compound & case & theory & remark & result \\
\hline
amorphous phase of In-Ga-Zn-O with 1:1:4 cation stoichiometry & O atom (bonded to 2 In and 2 Zn; 3.00 Å from the defect) at interstitial H (charge -1; as H on metal; nearest metals Zn at 1.7 Å, In at 2.0 Å, Zn at 2.8 Å, In at 3.3 Å and Zn at 3.4 Å) & r2SCAN meta-GGA & not checked against measurements; a learned potential made the glass; usually not the lowest form at this charge; without the cell's charged background, about 0.2 eV higher per unit of positive charge; with the core hole its sign may differ & initial-state O 1s binding-energy shift (relative to its element's mean in the defect-free film) -0.28 eV; initial-state O 1s binding-energy shift (relative to the same atom without the defect) -0.07 eV \\
bare Cu(111) & C atom (bonded to 3 H and O; one of 4 alike) of intact adsorbed Ti(OMe)4, coverage 1.14 per nm² & r2SCAN ΔSCF on r2SCAN+rVV10 geometries & its lab check passed, but had no case like this; the hole is probably overscreened in this small cell; a charge-transfer final state, so the main line may lie higher & core-level C 1s binding energy (from the Fermi level, calibrated to one measured line) 286.91 eV \\